DFT results

crystal & space group & method & magnitude of the La quadrupole coupling constant [MHz] & highest NQR transition frequency for La [MHz] & EFG V$_{zz}$ (Bi) [×10²¹ V/m²] & EFG asymmetry (Bi) & magnitude of the Bi quadrupole coupling constant [MHz] & highest NQR transition frequency for Bi [MHz] \\
\hline
Ca2LaBiO6 & P21/c & r²SCAN & 77.0 & 15.2 & -7.01 & 0.99 & 71.5 & 10.9 \\